Computed values

Within RPBE on r²SCAN geometries, tantalum impurity atoms dissolved in TiSi2 (Cmcm) (rich limits from the elemental reference phases or the onset of spontaneous vacancy formation, neglecting secondary compound phases) (remark: not checked against measurements) is found to have a Ti-rich equilibrium activation enthalpy of interstitial diffusion, with its most stable site as the zero of energy of 5.80 eV and a Si-rich equilibrium activation enthalpy of interstitial diffusion, with its most stable site as the zero of energy of 7.13 eV.